Calculated properties

At the rev-vdW-DF2 level, a bilayer of GaSe-type Ga2SeTe (Te-Ga-Ga-Se from the bottom) on SnSe2 midway between AbC AccA and AbC BaaB stacking (sites lettered from the bottom, anions in capitals, strained to a common lattice) (remark: not checked against measurements; rough, as the gap is nearly or fully closed) shows an electrostatic potential difference (vacuum above minus vacuum below) of 107.5 mV.
According to r2SCAN+rVV10, a two-layer H-WTe$_2$ slab with parallel orientation and AbA-BcB stacking order (stacking written from the bottom layer up, anion sites capitalized) (remark: not checked against measurements) has an electrostatic potential difference (vacuum above minus vacuum below) of -50.2 mV, a ΔE$_{VB}$ at K (two highest valence bands) of 61 meV, an avg. ESP at upper-layer atoms minus avg. ESP at lower-layer atoms of -48.5 mV and an interlayer charge transfer (electrons moved from the lower to the upper layer) of 1.41 ×10¹² cm⁻².
At the rev-vdW-DF2 level, an AbC BaC-stacked antiparallel heterobilayer of CdCl$_2$ on SnSe$_2$ (stacking sequence read from the bottom up, capital letters denote anions, lattice-matched by strain) (remark: not checked against measurements) shows an electrostatic potential difference (vacuum above minus vacuum below) of 66.3 mV, an interlayer shear mode (SM) frequency for rigid layers of 14.9 cm^-1 and a rigid-layer breathing mode frequency of 28.2 cm^-1.
At the HSE06-D3(BJ) on r2SCAN+rVV10 geometries level, a parallel bilayer of CdI$_2$-type ZnBr$_2$ on ZrSe$_2$, strained to a common lattice, AbC BcA stacked (stacking sequence read from the bottom up, capital letters denote anions, lattice-matched by strain) (remark: not checked against measurements) shows an electrostatic potential difference (vacuum above minus vacuum below) of 40.9 mV.
According to HSE06-D3(BJ) on r2SCAN+rVV10 geometries, a bilayer of GaSe-type GaInS2 (S-In-Ga-S from the bottom) on SnSe2 in AbC AccA stacking (stacking sequence read from the bottom up, capital letters denote anions, lattice-matched by strain) (remark: not checked against measurements) has an electrostatic potential difference (vacuum above minus vacuum below) of 351.1 mV.
According to optB86b-vdW, ZrSSe on ZrSe$_2$ with the Se plane at the interface (Se-Zr-S upward), midway between AbC AcB and AbC BaC stacking (stacking sequence read from the bottom up, capital letters denote anions, lattice-matched by strain) (remark: not checked against measurements) has an electrostatic potential difference (vacuum above minus vacuum below) of 45.9 mV.
At the optB86b-vdW level, a bilayer of GaSe-type Ga2SeTe (Te-Ga-Ga-Se from the bottom) on ZrSe2 in AbC CaaC stacking (sites lettered from the bottom, anions in capitals, strained to a common lattice) (remark: not checked against measurements; rough, as the gap is nearly or fully closed) shows an electrostatic potential difference (vacuum above minus vacuum below) of 34.1 mV.
According to HSE06-D3(BJ) on r2SCAN+rVV10 geometries, a bilayer of WSiGeN4 (N-Ge-N-W-N-Si-N from the bottom) on MoSi2N4 in AbBcBbA BcCaCcB stacking (stacking sequence read from the bottom up, capital letters denote anions, lattice-matched by strain) (remark: not checked against measurements) has an electrostatic potential difference (vacuum above minus vacuum below) of 696.0 mV.
At the rev-vdW-DF2 level, a parallel GaSe-type InS/ZrSe$_2$ heterobilayer (InS on top) in AbC/BccB stacking (stacking sequence read from the bottom up, capital letters denote anions, lattice-matched by strain) (remark: not checked against measurements) shows an electrostatic potential difference (vacuum above minus vacuum below) of -53.7 mV, an interlayer shear mode (SM) frequency for rigid layers of 11.5 cm^-1 and a rigid-layer breathing mode frequency of 29.0 cm^-1.
At the HSE06-D3(BJ) on r2SCAN+rVV10 geometries level, ZrSSe(Se-Zr-S)/ZrS$_2$ in AbC CbA stacking, ZrSSe on top and its atoms listed from the bottom (stacking sequence read from the bottom up, capital letters denote anions, lattice-matched by strain) (remark: not checked against measurements) shows an electrostatic potential difference (vacuum above minus vacuum below) of 58.6 mV.
According to optB86b-vdW, AbA BcB-stacked Janus bilayer MoSSe (Se-Mo-S/S-Mo-Se) (P = 8 GPa along the layer normal, ABC notation starting at the bottom, uppercase for anion sites) (remark: not checked against measurements) has an electrostatic potential difference (vacuum above minus vacuum below) of -156.3 mV, an interlayer shear mode (SM) frequency for rigid layers of 36.9 cm^-1, a rigid-layer breathing mode frequency of 65.8 cm^-1, a ΔE$_{VB}$ at K (two highest valence bands) of 169 meV and an avg. ESP at upper-layer atoms minus avg. ESP at lower-layer atoms of -152.5 mV.
According to HSE06-D3(BJ) on r2SCAN+rVV10 geometries, a bilayer of GaSe-type Ga2SSe (Se-Ga-Ga-S from the bottom) on HfS2 in AbC AbbA stacking (stacking sequence read from the bottom up, capital letters denote anions, lattice-matched by strain) (remark: not checked against measurements) has an electrostatic potential difference (vacuum above minus vacuum below) of -202.5 mV.
According to rev-vdW-DF2, a bilayer of ZrSSe (S-Zr-Se from the bottom) in AbC AbC stacking (sites lettered from the bottom, anions in capitals) (remark: not checked against measurements) has an electrostatic potential difference (vacuum above minus vacuum below) of -54.4 mV, an interlayer shear mode (SM) frequency for rigid layers of 19.2 cm^-1 and a rigid-layer breathing mode frequency of 36.9 cm^-1.
According to optB86b-vdW, a bilayer of α-In2Se3-type Al2Te3 (fourfold side down) in AbBcA AbBcA stacking (stacking written from the bottom layer up, anion sites capitalized) (remark: not checked against measurements; rough, as the gap is nearly or fully closed) has an electrostatic potential difference (vacuum above minus vacuum below) of -2097.9 mV.
At the rev-vdW-DF2 level, a bilayer of WSSe (S-W-Se from the bottom) on WSSe (Se-W-S from the bottom) in AbA BcB stacking (at +4% biaxial strain, sites lettered from the bottom, anions in capitals) (remark: not checked against measurements) shows an electrostatic potential difference (vacuum above minus vacuum below) of -83.9 mV, an interlayer shear mode (SM) frequency for rigid layers of 17.1 cm^-1, a rigid-layer breathing mode frequency of 29.0 cm^-1, a ΔE$_{VB}$ at K (two highest valence bands) of 90 meV and an avg. ESP at upper-layer atoms minus avg. ESP at lower-layer atoms of -84.1 mV.
According to HSE06-D3(BJ) on r2SCAN+rVV10 geometries, monolayer SnSSe on monolayer SnS$_2$, S-Sn-Se from the bottom, in the stacking halfway between AbC AbC and AbC BcA (stacking sequence read from the bottom up, capital letters denote anions, lattice-matched by strain) (remark: not checked against measurements) has an electrostatic potential difference (vacuum above minus vacuum below) of 317.7 mV.